Computed values

When AgAlSeS (I2₁2₁2₁) is calculated with LAK, the cell volume per atom is 24 A^3/atom.